magnesium indium selenide (space group No. 166), free holes | HSE06 + spin-orbit coupling | S (900 K, doping 1e+18 cm⁻³) 722 μV K⁻¹ | S (900 K, doping 1e+19 cm⁻³) 543 μV K⁻¹ | S (900 K, doping 1e+20 cm⁻³) 350 μV K⁻¹ | S (900 K, doping 1e+21 cm⁻³) 176 μV K⁻¹
YBi(BO3)2 (space group No. 148), CB electrons | r²SCAN + spin-orbit coupling | S (900 K, doping 1e+18 cm⁻³) -785 μV K⁻¹ | S (900 K, doping 1e+19 cm⁻³) -587 μV K⁻¹ | S (900 K, doping 1e+20 cm⁻³) -389 μV K⁻¹ | S (900 K, doping 1e+21 cm⁻³) -191 μV K⁻¹
AlGeTe (space group No. 166), free holes | r²SCAN + spin-orbit coupling (remark: The undoped crystal's own electrons and holes change the coefficient by 10 μV/K or more up to 10¹⁸ per cm³ at 900 K, and the second set's often at heavier doping and lower temperature too. Those values hang on the gap, and on giving electrons and holes the same relaxation time. r2SCAN usually makes a gap too narrow. HSE06 gives these bands a gap of 1.20 eV) | S (900 K, doping 1e+18 cm⁻³) 493 μV K⁻¹ | S (900 K, doping 1e+19 cm⁻³) 345 μV K⁻¹ | S (900 K, doping 1e+20 cm⁻³) 166 μV K⁻¹
ZrCuSiAs (space group No. 129), free holes | r²SCAN + spin-orbit coupling (remark: The undoped crystal's own electrons and holes change the coefficient by 10 μV/K or more up to 10²¹ per cm³ at 300 K, up to 10²¹ at 600 K and up to 10²¹ at 900 K, and the second set's often at heavier doping and lower temperature too. Those values, of which some even have their sign reversed, hang on the overlap, and on giving electrons and holes the same relaxation time. r2SCAN can close a real gap. HSE06 gives these bands no gap) | S (900 K, doping 1e+18 cm⁻³) -18 μV K⁻¹ | S (900 K, doping 1e+19 cm⁻³) -18 μV K⁻¹ | S (900 K, doping 1e+20 cm⁻³) -18 μV K⁻¹ | S (900 K, doping 1e+21 cm⁻³) -14 μV K⁻¹